First-principles data

According to r²SCAN, the fcc Rh(111)/hcp Ti(0001)/fcc Rh(111) junction with 4 atomic layers of Ti (stack listed bottom to top, 16:13:16 surface unit cells, maximum strain 1%, twist between close-packed rows of successive crystals 14° then 14°, leads aligned) (remark: an idealized interface) has an interlayer spacing (between the Ti and the upper Rh) of 2.10 Å and a shortest Ti-Rh distance (between the Ti and the upper Rh) of 2.28 Å. At the r²SCAN level, the fcc Rh(111) / 1 atomic plane of bcc Mo(110) / fcc Rh(111) junction (stack listed bottom to top, 6:5:6 surface unit cells, maximum strain 3%, twist between close-packed rows of successive crystals 19° then 19°, leads twinned) (remark: an idealized interface; a layer is distorted or partly rebuilt) shows an interlayer spacing (between the Mo and the upper Rh) of 2.16 Å and a shortest Mo-Rh distance (between the Mo and the upper Rh) of 2.62 Å. At the r²SCAN level, the bcc Mo(110) / Sc-terminated CrB-type ScSi(010) junction (stacking listed from the bottom, 12:6 coincidence supercell, up to 1.7% strain, close-packed rows aligned) (remark: an idealized interface) shows an interlayer spacing (between the lower Mo and the upper ScSi) of 2.31 Å, a shortest Mo-Si distance (between the lower Mo and the upper ScSi) of 2.69 Å and a shortest Mo-Sc distance (between the lower Mo and the upper ScSi) of 2.62 Å. At the r²SCAN level, the fcc Cu(111) / 4 atomic planes of CsCl-type RuAl(110) / fcc Cu(111) junction (stack read upward, surface meshes matched 18:8:18 by count, imposed strain up to 1.6%, close-packed rows and the two electrodes each aligned) (remark: an idealized interface) shows an interlayer spacing (between the RuAl and the upper Cu) of 2.23 Å, a shortest Al-Cu distance (between the RuAl and the upper Cu) of 2.46 Å and a shortest Ru-Cu distance (between the RuAl and the upper Cu) of 2.45 Å. At the r²SCAN level, the interface between NaCl-type ZrN(001) and fcc Rh(111) (bottom layer named first, 3:5 surface-cell coincidence, residual strain ≤ 1.2%, close-packed rows at 14° to those of the preceding crystal) (remark: an idealized interface) shows an interlayer spacing (between the lower ZrN and the upper Rh) of 2.61 Å, a shortest N-Rh distance (between the lower ZrN and the upper Rh) of 3.04 Å and a shortest Zr-Rh distance (between the lower ZrN and the upper Rh) of 2.61 Å. According to r²SCAN, the bcc Mo(110) / D513 Ni2Al3(11-20) junction (bottom layer named first, 9:2 surface-cell coincidence, residual strain ≤ 1.9%, close-packed rows at 12° to those of the preceding crystal) (remark: an idealized interface) has an interlayer spacing (between the lower Mo and the upper Ni2Al3) of 2.26 Å, a shortest Mo-Al distance (between the lower Mo and the upper Ni2Al3) of 2.62 Å and a shortest Mo-Ni distance (between the lower Mo and the upper Ni2Al3) of 2.55 Å. According to r²SCAN, the Cu/TiN/Cu via interface, fcc Cu(111) on both sides, with 6 atomic planes of rock-salt TiN(001) (stack listed bottom to top, 5:3:5 surface unit cells, maximum strain 2.3%, twist between close-packed rows of successive crystals 14° then 14°, leads aligned) (remark: an idealized interface) has an interlayer spacing (between the lower Cu and the TiN) of 2.40 Å, a shortest Cu-N distance (between the lower Cu and the TiN) of 2.14 Å and a shortest Cu-Ti distance (between the lower Cu and the TiN) of 2.63 Å. At the r²SCAN level, the hcp Ru(0001) / 1 atomic plane of bcc Mo(110) / hcp Ru(0001) junction (stack listed bottom to top, 15:14:15 surface unit cells, maximum strain 1.8%, twist between close-packed rows of successive crystals 11° then 11°) (remark: an idealized interface; a layer is distorted or partly rebuilt) shows an interlayer spacing (between the Mo and the upper Ru) of 2.22 Å and a shortest Mo-Ru distance (between the Mo and the upper Ru) of 2.66 Å. At the r²SCAN level, the bcc Mo(110) / 3 atomic planes of Ta-terminated rock-salt TaN(111) / bcc W(110) junction (stack listed bottom to top, 6:5:6 surface unit cells, maximum strain 1.1%, twist between close-packed rows of successive crystals 19° then 19°) (remark: an idealized interface) shows an interlayer spacing (between the TaN and the upper W) of 2.41 Å, a shortest N-W distance (between the TaN and the upper W) of 3.69 Å and a shortest Ta-W distance (between the TaN and the upper W) of 2.64 Å. According to r²SCAN, the Os2Al3-type Ru2Al3(110) / 4 atomic planes of hcp Ru(0001) / Os2Al3-type Ru2Al3(110) junction (listed from the bottom up, matched at 3:15:3 surface cells, strained by up to 2.3%, each crystal's close-packed rows turned from the last one's by 25° then 25°) (remark: an idealized interface) has an interlayer spacing (between the lower Ru2Al3 and the Ru) of 2.29 Å, a shortest Al-Ru distance (between the lower Ru2Al3 and the Ru) of 2.44 Å and a shortest Ru-Ru distance (between the lower Ru2Al3 and the Ru) of 2.42 Å. At the r²SCAN level, the hcp Ru(0001) / 4 atomic planes of bcc Ta(110) / fcc Rh(111) junction (listed from the bottom up, matched at 11:9:11 surface cells, strained by up to 0.3%, each crystal's close-packed rows turned from the last one's by 5° then 5°) (remark: an idealized interface) shows an interlayer spacing (between the Ta and the upper Rh) of 2.21 Å and a shortest Ta-Rh distance (between the Ta and the upper Rh) of 2.58 Å. At the r²SCAN level, the Si-terminated fluorite CoSi2(111) / 4 atomic planes of bcc W(110) / Si-terminated fluorite CoSi2(111) junction (stack listed bottom to top, 8:15:8 surface unit cells, maximum strain 3.4%, twist between close-packed rows of successive crystals 5° then 5°, leads aligned) (remark: an idealized interface) shows an interlayer spacing (between the W and the upper CoSi2) of 2.08 Å, a shortest W-Si distance (between the W and the upper CoSi2) of 2.37 Å and a shortest W-Co distance (between the W and the upper CoSi2) of 2.74 Å.